Simulation summary

[r2SCAN+rVV10 with HSE06 band edges] cubic CoAl₂O₄ (100) contacted by fcc Cu (100) (remark: this method failed a lab check: a barrier's change between two metals on one substrate): electron barrier = 2.73 eV, hole barrier = 2.36 eV
[a dielectric-dependent hybrid+SOC] interface of KNbO₃ with BaSnₓTi₁₋ₓO₃ (x = 0.75) on BaSn₀.₇₅Ti₀.₂₅O₃(001) (remark: this method failed a lab check: barrier for electrons): electron barrier from the first layer into the second = 0.994 eV